## CrGa₂B₂ (Imm2)
PET-OMat-S (machine-learned potential) results
frequency of the lowest Γ-point optical mode (negative values denote imaginary frequencies): 103.0 cm^-1